Computed values

Q: What does r2SCAN+rVV10 with HSE06 band edges give for a Th₂N₂Te(102) (I4/mmm)/molybdenum trioxide (100) (Pnma) junction?
A: The VBM of Th₂N₂Te relative to MoO₃ is 3.46 eV and the CBM of Th₂N₂Te relative to MoO₃ is 2.30 eV.

Q: What does r2SCAN+rVV10 give for a chromium(110) coating on titanium nitride (110) (rock salt structure)?
A: The ideal work of separation is 3.69 J m-2, the work of adhesion W_ad (at most 2γ_metal) is 3.69 J m-2, the wetting angle θ is 79.8 deg and the interlayer distance at the interface is 1.91 angstrom.